Calculated properties

1. CuNiAs2O7 in P21: r2SCAN calculated gap between filled and empty bands at the mesh's k-points, which can be wider than the band gap (0 if under 0.1 eV) 0.82 eV
2. SnSi2Ge3 in P3m1: r2SCAN (remark: doubtful: it includes the strain energy of another functional's geometry) formation energy 0.11 eV per atom
3. Na2Bi2S3Te in Cm, -0.8% [100] uniaxial strain: PET-OMat-S (machine-learned potential) energy relative to the unstrained cell 0.196 meV/atom, uniaxial stress, positive in tension -0.297 GPa
4. In2Ga2AlP5 in R3m: MACE-MPA-0 (machine-learned potential) formation energy -0.36 eV per atom
5. TaNbCSi in R3m: PBE formation energy -0.43 eV per atom
6. Nb2O5 in Pmmn: MACE-MPA-0 (machine-learned potential) lowest optical phonon at the zone centre (negative if imaginary) 40.03 cm⁻¹
7. Ga2AlN3 in Immm, -0.5% [001] uniaxial strain: r2SCAN lattice constant a 2.943 Å, lattice constant b 4.175 Å, lattice constant c 8.796 Å, density 6.405 g/cm³, mean distance to the nearest neighbour 2.059 Å, shortest distance from N to its first shell of neighbours 2.041 Å
8. CrTaO4 in I41md, (110) biaxial strain, ε = +1.6%: CHGNet 0.3.0 (machine-learned potential) volume 11.4 Å³ per atom
9. TaNbN2 in P2/m, under an applied pressure of 6 GPa: LDA density of states within about 0.4 eV of the Fermi level 0.412 states/eV per atom
10. Cs2SnBrClI4 in I4mm, +3% biaxial strain in the (001) plane: PBEsol volume 41.4 Å³ per atom
11. ScGaAl2O6 in R3: MACE-MPA-0 (machine-learned potential) (remark: without LO-TO splitting) highest zone-center phonon 674 cm⁻¹
12. In2Ga3AlN6 in Cm, +1.2% biaxial strain in the (100) plane: HSE06@PBE calculated band gap 1.99 eV